Calculations on (111) cleavage through a layer of substitutional S on Cu sites in Cu (copper) (space group Fm-3m) (S coverage 9.04 atoms nm⁻² or 1 per 2 primitive 1×1 cells, no net cell charge, cleavage through a 2.06 Å interlayer gap) with PBEsol on rescaled r²SCAN geometries (remark: the same calculation in r2SCAN missed its lab check) yield a change in relaxed ideal work of fracture per S atom (energy at the new surface minus that in the bulk, negative if embrittling) of -1.24 eV and a relative change in relaxed cleavage energy compared with the pristine crystal of -55.1 %.